DFT results

Q: What does B2GP-PLYP-D3(BJ)//ωB97X-D3(BJ) give for the gas-phase ion-pair formation e⁻ + WO2Me2 → WO2Me⁻ + CH3⁺ + e⁻ (remark: not checked against measurements)?
A: The thermochemical reaction threshold ΔE(0 K) is 11.48 eV.

Q: What does optB88-vdW//r2SCAN+rVV10 give for H2O adsorbed on a full inhibitor layer of ethanol (bound by EtOH + OH* → C2H5O* + H2O; 5.4 per nm²) on amorphous Al2O3 with 7.2 OH per nm² (1.11 nm² cell) (remark: r2SCAN+rVV10 missed its lab check on layers' densities and losses; one patch of a glass that a learned potential made; the reference surface relaxed to a lower form; the slab has a lower form)?
A: The adsorption energy of the intact molecule, negative when bound is -0.83 eV.

Task: estimate the r²SCAN result for the bound O–vacancy pair, with the vacancy on the Sc site, in ScAl (space group Pm-3m) (O coordination: 2 Al + 3 Sc, vacancy E_f included, O ref.: H2O with H2 evolved, Sc ref.: pure element) (remark: not checked against measurements; a site further from the vacancy may bind it more).
Answer: E_sol (no ZPE) -1.15 eV and ZPE-corrected solution energy -1.38 eV

Q: What does r²SCAN give for Cu(Ta) in Ta (tantalum) (space group Im-3m)?
A: The q_Bader(Cu) is -0.79 e, the local magnetic moment on Cu is 0.0 μ_B, the relaxation volume is -5.6 Å^3 and the minimum Cu-Ta distance is 2.85 Å.

Task: estimate the ωB97M-V//ωB97X-D3(BJ) result for the gas-phase reaction Al(CH3CH(CH3)O)(CH3)2 + Si(NH2)4 → Al(CH3CH(CH3)O)(CH3)(NH2) + Si(CH3)(NH2)3 (second reactant: a molecular model of an amino group; surface modeled: silicon nitride) (remark: another of the model's groups binds in the highest saddle, which may lie too low).
Answer: Eckart tunnelling correction κ for the highest-energy TS at 100 °C 1, Eckart tunnelling correction κ for the highest-energy TS at 200 °C 1, Eckart tunnelling correction κ for the highest-energy TS at 300 °C 1 and Eckart tunnelling correction κ for the highest-energy TS at 400 °C 1

Task: estimate the PBEsol on HSE06 geometries result for a nearest-neighbor Ge(Si)–Va(O) pair in low quartz (silica) (charge -1, spin 1/2, about C1 symmetry, nucleus: O with 2 Si at 1.60 to 1.65 Å, 3.67 Å from the atom with the most spin) (remark: a lower, rearranged state exists).
Answer: isotropic hyperfine interaction with the oxygen-17 nucleus -38.5 MHz, A_dip(¹⁷O) (A∥ = A_iso + 2A_dip) -3.79 MHz, ¹⁷O quadrupole coupling constant -4.95 MHz and site spin magnetisation (Voronoi-cell integration) 0.026 electrons

Q: What does rev-vdW-DF2 give for an ordered monolayer of the alkyne C6H10 (R-C≡CH → RCC* + ½ H2, R = butyl) on bare Mo(110) (remark: this kind of calculation missed its lab check)?
A: The energetically most favorable coverage on a per-molecule basis (out of 3.58, 4.09 and 4.77) is 3.58 molecules/nm².

Q: What does rev-vdW-DF2 give for the reaction RuCp(CO)2* → Ru(CO)2* + (Cp)* on Ru(0001) (remark: a much lower path may exist; DFT didn't follow the whole path)?
A: The breaking Ru-C bond distance at the TS is 2.17 Å, the magnitude of the TS imaginary frequency with the slab atoms held fixed is 119 cm-1, the net QTAIM charge on the adsorbate in the transition state is -0.44 e and the ΔZPE‡ (forward) is -0.10 eV.

Q: What does r²SCAN give for an O atom (bonded to 2 Ga and 1 Zn; 2.23 Å from the defect) at interstitial H (charge -1; as a hydroxyl; nearest metals Zn at 2.3 Å, Zn at 2.5 Å, Zn at 2.6 Å, In at 2.7 Å and Ga at 3.3 Å) in glassy InGaZnO4 (remark: such values missed their lab check; a learned potential made the glass; it may ionize in a larger cell; metals trap two of the electrons, and in HSE06 such forms are almost never as stable as charge +1)?
A: The oxygen-17 quadrupolar coupling C_Q is 4.52 MHz and the electric-field-gradient (EFG) asymmetry η is 0.47.

Q: What does LDA give for SrTiO3 in the perovskite structure with 1 La and 1 Al substituting for Sr and Ti, respectively, per 4 f.u. (lowest-energy configuration found, (110) film under 0% biaxial strain, space group P1) (remark: not checked against measurements; for one orientation of the dopants)?
A: The energy of the strained cell relative to the stress-free cell is 3.2 meV per formula unit and the average in-plane stress (tensile positive) is -0.9 GPa.

Q: What does HSE06 on r2SCAN+rVV10 geometries give for layered hexagonal (held flat) GaN with Sc on 8.33% of the cation sites (clamped to the wurtzite phase's (0001) plane at -2% biaxial strain, one quasi-random Ga44Sc4N48 cell) (remark: not checked against measurements)?
A: The E_VBM − E_VBM(wurtzite film), aligned at the anions is 0.01 eV and the lowest unoccupied eigenvalue with the wurtzite film's set to zero (anion alignment) is -0.17 eV.

Q: What does transition-state theory on HSE06-D3(BJ)//r2SCAN+rVV10 give for the reaction Ru(tmm)(CO)3 → Ru(tmm)(CO)2* + CO (Ru(tmm)(CO)3 = tricarbonyl(trimethylenemethane)ruthenium) on amorphous Si3N4, surface groups: 4.3 NH2/nm² + 4.3 NH/nm² (in-plane cell area 1.16 nm², pressure of the gas 10 Pa) (remark: not checked against measurements; its edge-sharing tetrahedra may be unusually reactive; one patch of a glass that a learned potential made; the slab has a lower form)?
A: The −kB d ln k_des/d(1/T) of the gaseous product at 250 °C is 0.14 eV and the log10 of the desorption rate constant of the gaseous product in s⁻¹ at 250 °C is 12.9.

Task: estimate the ωB97M-V//ωB97X-D3(BJ) result for gaseous Mo(HCOO)(OH)Br2 (remark: the singlet is spin-contaminated, so the true gap may be twice this).
Answer: E(singlet) − E(triplet) 35.8 kJ/mol

Q: What does PBE0-D3(BJ) on r2SCAN+rVV10 geometries give for the reaction Ti-O + H2O → Ti-OH + H-O of one molecule with one Ti-O bond in TiO2 with an amorphous structure (local geometry of one bond selected for a low transition state: length 1.92 Å, Ti–O–Ti angles involving it 105° and 114°, 5 O nearest neighbours at the attacked Ti, 3 Ti at the leaving O) (remark: a learned potential made the glass)?
A: The calculated electronic gap of the cell at k = 0 before the gas molecule enters is 4.96 eV and the calculated Γ-point band gap of the supercell in the pre-reaction complex is 4.98 eV.

Task: estimate the a collision-limit estimate on r2SCAN-D4//PBE0-D3(BJ) result for the gas-phase reaction TeHPh → TeH + Ph (remark: not checked against measurements; spin-orbit coupling is treated only roughly).
Answer: upper bound on log10(k∞/s⁻¹) at 200 °C -9.2, upper bound on log10(k∞/s⁻¹) at 300 °C -4.6 and upper bound on log10(k∞/s⁻¹) at 400 °C -1.4

Q: What does HSE06 (partly with r2SCAN force constants) + T-matrix and Boltzmann transport give for H(i) in alpha-gallium nitride (defects of charge -1 at 1×10²⁰ cm⁻³, 300 K, single-mode relaxation time approximation, no scattering by free electrons or holes) (remark: the same calculation in r2SCAN missed its lab check on dopants that give free carriers; the defect's scattering is probably a little low)?
A: The phonon frequency at 50% thermal conductivity accumulation is 2.5 THz and the phonon mean free path (MFP) at which cumulative κ reaches 50% of the total is 620 nm.

Task: estimate the HSE06-D3(BJ)//r2SCAN+rVV10 result for the reaction N-H* + GaMe3 → N-GaMe2* + CH4 (first ligand exchange) on (10-10) surface of AlN with one NH2 group on each outermost aluminum atom and one hydrogen atom on each outermost nitrogen atom (0.93 nm² surface cell).
Answer: E_LUMO of the reacted slab vs. vacuum (any gas-phase product removed) -1.12 eV

Task: estimate the DD-PBE0 on HSE06 geometries result for a nearest-neighbor Ag(Si)–H(i) pair in diamond cubic silicon (charge +1, spin 1/2, about C1 symmetry, nucleus: Si with 3 Si at 2.32 to 2.35 Å and 1 Ag at 2.52 Å, with the most spin).
Answer: site spin magnetisation (Voronoi-cell integration) 0.268 electrons

Task: estimate the RPBE//rev-vdW-DF2 result for adsorbed atomic C on Si-terminated NiSi2(111) (remark: the same calculation in rev-vdW-DF2 missed its lab check).
Answer: formation energy w.r.t. CH4(g) + H2(g) 3.34 eV

Q: What does r2SCAN+rVV10 give for the initially bare bixbyite Y2O3(111) surface at an adsorbed HF coverage of 0.5 nm⁻² (surface unit cell of 1.94 nm²) (remark: from a provisional projection)?
A: The ICOHP_avg,before of retained Y–O back bonds for surface Y that ends up bonded to 1 added F is -4.04 eV and the avg. ICOHP (Y–O back bonds, intact), after modification, surface Y bound to 1 added F is -3.68 eV.

Task: estimate the r²SCAN result for an O atom (bonded to 3 In and 1 Zn; 2.78 Å from the defect) at an O vacancy holding one H (charge +1; as H on metal; the missing O was bonded to 3 In and 1 Zn; nearest metals In at 2.0 Å, Zn at 2.5 Å, In at 2.6 Å, In at 2.8 Å and In at 3.0 Å) in amorphous In-Zn oxide (In:Zn = 5:1) (remark: not checked against measurements; a learned potential made the glass; without the cell's charged background, about 0.2 eV higher per unit of positive charge; with the core hole its sign may differ).
Answer: initial-state O 1s binding energy relative to the average for oxygen in the defect-free film 0.80 eV and change in the atom's initial-state O 1s binding energy on introducing the defect 0.43 eV

Task: estimate the r²SCAN result for interstitial Mo in Si-rich a-SiN:H (13 at.% H) (charge +1, Fermi level at the gap centre, ⟨lowest-energy site⟩ averaged over the simulation cells) (remark: not checked against measurements; the glass is a bond-switching model).
Answer: heat of solution relative to bulk Mo 2.55 eV and solution energy referenced to the isolated Mo atom -3.06 eV

Q: What does LAK give for Sr2Bi3 (space group Pnna) (r2SCAN structure, axes c < b < a) (remark: without dispersion, so weakly bound layers or chains may lie too far apart)?
A: The Sharvin conductance per unit area through the (001) plane is 0.224 ×10¹⁵ S/m², the Sharvin conductance per unit area through the (100) plane is 0.0745 ×10¹⁵ S/m², the Sharvin conductance per unit area through the (010) plane is 0.235 ×10¹⁵ S/m², the Sharvin conductance per unit area through the (110) plane is 0.217 ×10¹⁵ S/m², the Sharvin conductance per unit area through the (101) plane is 0.209 ×10¹⁵ S/m² and the Sharvin conductance per unit area through the (011) plane is 0.197 ×10¹⁵ S/m².

Q: What does RPBE + transition-state theory with a kT/h prefactor give for V_O near the Si4O5N2/Si(001) interface (0.8 Å into the amorphous Si4O5N2 from interface 1, total charge 0, reaction: among the atoms of Si-Si + H2, a step that breaks H-H and forms Si-H and Si-H) (remark: one path at one site in one model; a more direct path may be much lower; not checked against measurements)?
A: The log10 of the forward rate constant (s⁻¹) from the ZPE-corrected barrier at 125 °C is 4.3, the log10 of the forward rate constant (s⁻¹) from the ZPE-corrected barrier at 400 °C is 8.0, the log10 of the ZPE-corrected reverse rate constant in s⁻¹ at 125 °C is -18.3 and the log10 of the ZPE-corrected reverse rate constant in s⁻¹ at 400 °C is -5.3.

Task: estimate the r2SCAN+rVV10 result for a Si atom (in C5H16NSi2; bonded to N and 2 C, and to 2 W of the surface) of reacted SiMe3(NHSiMe3) (split into C5H16NSi2 (on W) and CH3 (on W)) on adsorbate-free W(110) (0.88 nm⁻² coverage) (remark: other products may be lower).
Answer: interatomic distance between bonded Si and N atoms 1.82 Å, interatomic distance between bonded Si and C atoms 1.90 Å, d_min(Si_ads–W_surf) 2.67 Å, d_max(Si–W_surf) 3.06 Å and vertical offset Δz from the highest non-H atom of the pre-adsorption surface 2.3 Å

Task: estimate the r2SCAN ΔSCF on r2SCAN+rVV10 geometries result for an Al atom (in C2H6Al; bonded to 2 C, and to Ge of the surface) of reacted AlMe3 (split into C2H6Al (on Ge) and CH3 (on Si)) on H-terminated Si0.5Ge0.5(100)-(2×1) (one H per dimer atom) (0.82 nm⁻² coverage) (remark: its lab check passed, but had no case like this; one random arrangement of the alloy; its calibration, in a metal, may not carry over; other products may be lower).
Answer: Al 2p3/2 binding energy (referenced to the vacuum level of the adsorbate-free surface, calibrated to one measured line) 77.65 eV

Task: estimate the r2SCAN on r2SCAN+rVV10 geometries result for reacted SOCl2 (split into ClOS (on Hf and O) and Cl (on Hf)) on hydroxylated m-HfO2(-111) with terminal and bridging OH coverages of 2.3 and 2.3 nm⁻² (0.76 nm⁻² coverage) (remark: other products may be lower).
Answer: change in the vacuum energy level from the adsorbate-free to the adsorbate-covered surface 0.17 eV

Task: estimate the a collision-limit estimate on r2SCAN-D4//PBE0-D3(BJ) result for the gas-phase reaction InCl2(acac) → InCl(acac) + Cl (acac: acetylacetonato) (remark: not checked against measurements).
Answer: upper bound on log10(k∞/s⁻¹) at 200 °C -24.8, upper bound on log10(k∞/s⁻¹) at 300 °C -17.4 and upper bound on log10(k∞/s⁻¹) at 400 °C -12.2

Q: What does r2SCAN+rVV10//rev-vdW-DF2 give for the H-transfer step from adsorbed RhH(PF3)2 to the Rh(111) surface, RhH(PF3)2* → Rh(PF3)2* + H* (remark: the same calculation in rev-vdW-DF2 missed its lab check; a bond is so stretched that an adsorbate may be little more than its pieces; a ligand is bound by another atom than usual; the slab's lower magnetic state isn't used)?
A: The Ea from the adsorbed reactant is 0.25 eV.

Task: estimate the LDA on r2SCAN+rVV10 geometries result for a slab of Pca2_1 Hf0.5Zr0.5O2(111) in contact on both sides with the N face of short-circuited VN(111) electrodes (ordered alloy, 6 cation layers thick, VN (NaCl structure) strained to the film's in-plane lattice, single-domain state, abrupt interfaces, polarization zero at cubic fluorite) (remark: the same calculation in r2SCAN+rVV10 missed its lab check; the electrode is strained by up to 6.9%; an electrode reconstructed; includes any change in the interface's bonding).
Answer: Φn(P away from electrode) − Φn(P toward electrode) 0.11 eV

Task: estimate the r2SCAN+rVV10 result for (Mg, Ge)-codoped w-AlN with Mg on 25% and Ge on 25% of cation sites (zero pressure, one Al24Mg12Ge12N48 SQS).
Answer: ε⊥^S (static, E ⊥ c) 8.51 and static k value along c at fixed strain 9.64

Task: estimate the LDA result for polar orthorhombic (Pca21) Hf0.5Zr0.5O2 with La on 6.25% of the cation sites and Ta on 6.25% of the cation sites (zero pressure, one Hf14Zr14La2Ta2O64 SQS) (remark: not checked against measurements).
Answer: calculated VBM–CBM gap (counting any defect levels) 3.6 eV